First-principles data

SrNa₃ (space group Immm, no. 71) by r2SCAN meta-GGA -> heat of formation 0.04 eV per atom
Ga₃PdMg₄ (space group P4/mmm, no. 123) by r2SCAN meta-GGA -> heat of formation -0.28 eV per atom
Al₄FeMn₃ (space group P4/mmm, no. 123) by r2SCAN meta-GGA -> heat of formation -0.29 eV per atom
IrNi₂V (space group I4̄m2, no. 119) by r2SCAN meta-GGA -> heat of formation -0.33 eV per atom
TiCr₂Te₄ (space group Cm, no. 8) by r2SCAN meta-GGA -> heat of formation -0.59 eV per atom
In₆PtRhBa₂ (space group Immm, no. 71) by r2SCAN meta-GGA -> heat of formation -0.53 eV per atom
NbK₆As₄ (space group P6₃mc, no. 186) by r2SCAN+rVV10 -> heat of formation -0.62 eV per atom
CuPtTa₂ (space group Pmm2, no. 25) by r2SCAN meta-GGA -> heat of formation -0.32 eV per atom
Pu₂InTl₃Te₆ (space group C2/m, no. 12) by r2SCAN+rVV10 -> heat of formation -0.80 eV per atom
NaCeAu2P2 (space group P-3m1) by r2SCAN meta-GGA -> heat of formation -0.85 eV per atom
UYLiS₄ (space group Imma, no. 74) by r2SCAN+rVV10 -> heat of formation -1.94 eV per atom
CaRa₄Se₅ (space group R3̄m, no. 166) by r2SCAN+rVV10 -> heat of formation -2.23 eV per atom
Ba6As3Se (space group P21/c) by r2SCAN+rVV10 -> heat of formation -1.40 eV per atom
Ni₂₁W₂B₆ (space group Fm3̄m, no. 225) by r2SCAN meta-GGA -> heat of formation -0.22 eV per atom
Al₃Co₈Cr₄Ge (space group R3̄m, no. 166) by r2SCAN meta-GGA -> heat of formation -0.18 eV per atom
Zn₄PtPdLa₂ (space group Amm2, no. 38) by r2SCAN meta-GGA -> heat of formation -0.69 eV per atom
Rh₃ScSb₂ (space group C2/m, no. 12) by r2SCAN meta-GGA -> heat of formation -0.65 eV per atom
SrFe2(SO3)4 (space group P2/m) by r2SCAN+U -> heat of formation -1.68 eV per atom
RuLaRa₂O₆ (space group Fm3̄m, no. 225) by r2SCAN meta-GGA -> heat of formation -2.61 eV per atom
Sn₂Pt₂TiZr (space group Pm, no. 6) by r2SCAN meta-GGA -> heat of formation -1.03 eV per atom
cubic perovskite MgAgF₃ by r2SCAN meta-GGA -> heat of formation -2.76 eV per atom
Pt₃SrP (space group Cmcm, no. 63) by r2SCAN meta-GGA -> heat of formation -0.90 eV per atom
TaNiCu2 (space group Pmmn) by r2SCAN meta-GGA -> heat of formation -0.06 eV per atom
PuGaSrO₅ (space group C2/c, no. 15) by r2SCAN meta-GGA -> heat of formation -2.83 eV per atom
Ga₄Pd₃Y (space group P4/mmm, no. 123) by r2SCAN meta-GGA -> heat of formation -0.63 eV per atom
Pd₂RuLa₈ (space group C2/m, no. 12) by r2SCAN meta-GGA -> heat of formation -0.38 eV per atom
IrRh₆Ni (space group C2/m, no. 12) by r2SCAN meta-GGA -> heat of formation 0.01 eV per atom
Cu2Au13 (space group P-1) by r2SCAN meta-GGA -> heat of formation -0.01 eV per atom
Tm₆SeO₁₂ (space group R3̄, no. 148) by r2SCAN meta-GGA -> heat of formation -3.35 eV per atom
GaRuLa₂ (space group P2₁/m, no. 11) by r2SCAN meta-GGA -> heat of formation -0.48 eV per atom
Ba2AgSb (space group Fm-3m) by r2SCAN+rVV10 -> heat of formation -0.86 eV per atom
Ni₂Sc₂Ge₃ (space group Cmcm, no. 63) by r2SCAN meta-GGA -> heat of formation -0.71 eV per atom